Calculated properties

| Formula | Symmetry | System | Method | Remark | Result |
|---|---|---|---|---|---|
| Pt₄Ti | I4/m | - | r2SCAN | - | V/N 15.2 A^3/atom |
| ordered AlAs₀.₂₅Sb₀.₇₅ | I4̄2m | - | PBEsol+D3(BJ) | - | calculated lowest direct bandgap 0.982 eV |
| ordered ZnS₀.₅Se₀.₅ | I4̄2d | - | PET-OMat-S (machine-learned potential) | - | V/N 21.8 A^3/atom |
| SnVS₂Se₂ | P3̄m1 | - | LDA | doubtful: it includes the strain energy of another functional's geometry | E_f -0.52 eV atom⁻¹ |
| AcCuTeO6 | P312 | - | PBEsol | - | total magnetic moment per atom 0.22 Bohr magnetons per atom |
| Al₂GaPAs₂ | P3m1 | +2.4% isotropic strain within the (0001) plane | HSE06 | - | V/N 22.8 A^3/atom |
| BaLu2As2 | I4/mmm | - | r2SCAN | - | (ρλ)_c 22.58 10⁻¹⁶ Ω m² |
| 4H-Ag | P63/mmc | -1% biaxial strain in the (0001) plane | GFN1-xTB (tight binding) | without LO-TO splitting | top zone-centre optical mode 160 cm⁻¹ |